With DFT-PBEsol, we obtain for the V_Hg× defect (next to 3 S and 1 Se) in ordered Hg0.5Zn0.5S0.5Se0.5 [P3m1] (supercell of 32 atoms) an average outward relaxation of the first-neighbor shell around the defect of -0.241 Å and a greatest distance moved by any host atom of 0.272 Å.
Calculations on a neutral Cl-on-I antisite in Cd2I3Cl [R-3m] (24-atom cell) with r2SCAN+D3(BJ) yield an average outward relaxation of the first-neighbor shell around the defect of -0.045 Å and a greatest distance moved by any host atom of 0.128 Å.
With DFT-PBEsol, we obtain for a neutral Ge-on-Si antisite (site 1 of 5) in SiGe [P1] (30-atom cell) an average outward relaxation of the first-neighbor shell around the defect of 0.040 Å and a greatest distance moved by any host atom of 0.041 Å.
With DFT (LDA), we obtain for the V_Sb× defect (site 3 of 4) in ordered Ga0.75Al0.25Sb [R3m] (supercell of 32 atoms) an average outward relaxation of the first-neighbor shell around the defect of -0.312 Å and a greatest distance moved by any host atom of 0.931 Å.
With DFT-PBE, we obtain for the V_Cd× defect in Zn2CdSe3 [P3m1] (supercell of 24 atoms) an average outward relaxation of the first-neighbor shell around the defect of -0.207 Å and a greatest distance moved by any host atom of 0.245 Å.
Calculations on a neutral C vacancy in TaNbCN [Pmm2] (32-atom cell) with DFT (r2SCAN) yield an average outward relaxation of the first-neighbor shell around the defect of 0.046 Å and a greatest distance moved by any host atom of 0.054 Å.
Calculations on the V_O× defect (site 8 of 8) in ordered Si0.5Ge0.5O2 [P1] (supercell of 24 atoms) with DFT-PBEsol yield an average outward relaxation of the first-neighbor shell around the defect of -0.227 Å.
With DFT-PBEsol, we obtain for the V_Al× defect (3-fold site) in Al2NP [P3m1] (supercell of 36 atoms) an average outward relaxation of the first-neighbor shell around the defect of 0.471 Å and a greatest distance moved by any host atom of 0.476 Å.
Calculations on the V_Sb× defect (site 5 of 6) in Al2Ga3InSb6 [P3m1] (supercell of 36 atoms) with DFT (r2SCAN) yield an average outward relaxation of the first-neighbor shell around the defect of -0.516 Å and a greatest distance moved by any host atom of 0.834 Å.
Calculations on the V_O× defect (next to 2 Si) in HfSiO4 [Cmmm] (supercell of 24 atoms) with DFT-PBEsol yield an average outward relaxation of the first-neighbor shell around the defect of 0.302 Å and a greatest distance moved by any host atom of 0.351 Å.
With DFT-PBEsol, we obtain for a neutral Mo vacancy in Mo2GaC MAX phase [P63/mmc] (32-atom cell) an average outward relaxation of the first-neighbor shell around the defect of -0.100 Å and a greatest distance moved by any host atom of 0.102 Å.
With DFT-PBEsol, we obtain for a neutral Sb-on-As antisite (site 2 of 2) in Al2AsSb [C222] (24-atom cell) an average outward relaxation of the first-neighbor shell around the defect of 0.136 Å and a greatest distance moved by any host atom of 0.141 Å.
Calculations on a neutral P vacancy in Al2PAs [R3m] (28-atom cell) with DFT-PBE yield an average outward relaxation of the first-neighbor shell around the defect of -0.172 Å and a greatest distance moved by any host atom of 0.561 Å.
With DFT-PBEsol, we obtain for the V_In× defect in ordered In0.5Al0.5P [P-4m2] (supercell of 32 atoms) an average outward relaxation of the first-neighbor shell around the defect of -0.247 Å and a greatest distance moved by any host atom of 0.329 Å.
With DFT-PBEsol, we obtain for the V_Ga× defect (site 2 of 2) in ordered In0.2Ga0.4Al0.4N [R3m] (supercell of 30 atoms) an average outward relaxation of the first-neighbor shell around the defect of 0.229 Å and a greatest distance moved by any host atom of 0.245 Å.
Calculations on the V_P× defect in NbPS [Immm] (supercell of 30 atoms) with DFT-PBE yield an average outward relaxation of the first-neighbor shell around the defect of -0.012 Å and a greatest distance moved by any host atom of 0.266 Å.
With DFT-PBE, we obtain for the Sn_Si× defect in ordered Sn0.875Si0.125 [P-43m] (supercell of 32 atoms) an average outward relaxation of the first-neighbor shell around the defect of 0.190 Å and a greatest distance moved by any host atom of 0.190 Å.
Calculations on the V_La× defect in Pb3La [P4/mmm] (biaxial ε∥ = +1% on (001), 32 atoms/cell) with DFT-PBEsol yield an average outward relaxation of the first-neighbor shell around the defect of -0.110 Å and a greatest distance moved by any host atom of 0.114 Å.
Calculations on a neutral Zn-on-Cd antisite in CdZn3O4 [P3m1] (32-atom cell) with DFT-PBE yield an average outward relaxation of the first-neighbor shell around the defect of -0.170 Å and a greatest distance moved by any host atom of 0.230 Å.
With DFT-PBE, we obtain for a neutral Te vacancy (site 1 of 5) in Mg3Cd3SeTe5 [P3m1] (36-atom cell) an average outward relaxation of the first-neighbor shell around the defect of -0.446 Å and a greatest distance moved by any host atom of 1.107 Å.
With DFT-PBE, we obtain for the V_O× defect in matlockite-type YOCl (supercell of 24 atoms) an average outward relaxation of the first-neighbor shell around the defect of 0.028 Å and a greatest distance moved by any host atom of 0.040 Å.
Calculations on the Sc_Al× defect in AlScO3 [R3c] (supercell of 40 atoms) with DFT-PBE yield an average outward relaxation of the first-neighbor shell around the defect of 0.119 Å and a greatest distance moved by any host atom of 0.141 Å.
Calculations on a neutral B-on-N antisite in BN [I-4m2] (under -2% of biaxial strain in the (001) plane, 32-atom cell) with DFT-PBE yield an average outward relaxation of the first-neighbor shell around the defect of 0.093 Å and a greatest distance moved by any host atom of 0.149 Å.
With DFT-PBE, we obtain for the V_Ge× defect in diamond-cubic Ge (supercell of 32 atoms) an average outward relaxation of the first-neighbor shell around the defect of -0.209 Å and a greatest distance moved by any host atom of 0.209 Å.
With r2SCAN+D3(BJ), we obtain for the W_Mo× defect (next to 6 S) in ordered Mo0.5W0.5S1.5Se0.5 [P3m1] (supercell of 36 atoms) an average outward relaxation of the first-neighbor shell around the defect of -0.003 Å and a greatest distance moved by any host atom of 0.006 Å.
With DFT-PBEsol, we obtain for the V_Sb× defect (next to 4 Ga) in AlGa2Sb3 [P3m1] (supercell of 24 atoms) an average outward relaxation of the first-neighbor shell around the defect of -0.286 Å and a greatest distance moved by any host atom of 0.923 Å.
With DFT-PBEsol, we obtain for a neutral Ti-on-Li antisite in Li2TiO3 [Immm] (30-atom cell) an average outward relaxation of the first-neighbor shell around the defect of -0.070 Å and a greatest distance moved by any host atom of 0.149 Å.
With DFT-PBEsol, we obtain for the V_Si× defect in rutile-type SiO2 (biaxial ε∥ = +1.5% on (001), 24 atoms/cell) an average outward relaxation of the first-neighbor shell around the defect of 0.117 Å and a greatest distance moved by any host atom of 0.148 Å.
Calculations on the V_S× defect in laurite (RuS2) (supercell of 24 atoms) with DFT (r2SCAN) yield an average outward relaxation of the first-neighbor shell around the defect of -0.008 Å and a greatest distance moved by any host atom of 0.296 Å.
Calculations on a neutral In vacancy in InGaAl2O6 [R3] (40-atom cell) with DFT-PBE yield an average outward relaxation of the first-neighbor shell around the defect of 0.097 Å and a greatest distance moved by any host atom of 0.415 Å.
With DFT-PBE, we obtain for a neutral Sb vacancy (site 5 of 5) in In2Ga3Sb5 [Cm] (30-atom cell) an average outward relaxation of the first-neighbor shell around the defect of -0.298 Å and a greatest distance moved by any host atom of 0.755 Å.
With DFT-PBE, we obtain for the V_Sn× defect in SnSi2 [Cm] (supercell of 30 atoms) an average outward relaxation of the first-neighbor shell around the defect of -0.385 Å and a greatest distance moved by any host atom of 0.680 Å.